monoclinic Na6ZnSb2 (C2/m) | LDA | electronic density of states near the Fermi level (within about 0.2 eV): 0.245 states/eV per atom